DFT results

SrBaRaSe3 (C2/m, #12) | GGA-PBEsol (remark: doubtful: it relaxed to a cell whose proportions differ from the given one's by over 8%) | effective mass of electrons 0.40 m_e
K3NbSe4 (I-43m) | r²SCAN-L | effective mass of electrons 1.06 m_e
LuRhH6 (R-3m) | mTASK | effective mass of electrons 0.52 m_e
ordered Mg0.25Cd0.25Zn0.5Se0.75S0.25 (Cm, #8) | r²SCAN+D3(BJ)-ATM | effective mass of electrons 0.16 m_e
CaTlInBr2Cl2 (Cm) | r²SCAN+rVV10+SOC | effective mass of electrons 0.56 m_e
ordered CaAl3.5Ga0.5O7 (P1, #1) | r²SCAN+D3(BJ)-ATM | effective mass of electrons 0.43 m_e
C2HgN2Te2 (P21/c, #14) | BEEF-vdW (remark: doubtful) | effective mass of electrons 1.23 m_e
ordered Mg0.4Zn0.6O (Cm, #8) | DFT-LDA | effective mass of electrons 0.23 m_e